Task: estimate the PBEsol ΔSCF on r²SCAN+rVV10 geometries result for an O atom (in C12H10Co2O6; bonded to C, and to Zr of the surface) of reacted dicobalt hexacarbonyl tert-butylacetylene (rearranged) on hydroxylated (-111) face of monoclinic-phase ZrO2 bearing 4.5 bridging OH groups per square nanometer (0.75 nm⁻² coverage) (remark: not checked against measurements; other products may be lower).
Answer: core-level O 1s binding-energy shift (relative to O bonded to C in gaseous CCTBA) -3.09 eV

Q: What does r²SCAN ΔSCF give for a vacancy of O next to interstitial H in cubic Sc2O3 (Ia-3) (charge -1, atom: O with 4 Sc at 2.02 to 2.12 Å, 2.3 Å from the defect) (remark: such values missed their lab check)?
A: The change in oxygen 1s binding energy from its perfect-crystal value is -0.43 eV, the O 1s initial-state CLS vs. defect-free bulk is -0.39 eV and the final-state relaxation contribution to the O 1s BE shift from the perfect-lattice value is -0.04 eV.